2H-WTe2 (P63/mmc), at 1 GPa by HSE06 => median optical transition energy 4.130 eV
Nb2Si2CGe3 (Cmm2, orthorhombic) by PET-MAD-S 1.6 (machine-learned potential) => E_form 0.27 eV/atom
Sr2Pt3CuSn4 (P-4m2, tetragonal) by LDA (remark: doubtful: it includes the strain energy of another functional's geometry) => E_form -0.70 eV/atom
V3Co4Ge2Si2 (Immm, orthorhombic) by r2SCAN+rVV10 => mean atomic volume 12.2 Å^3/atom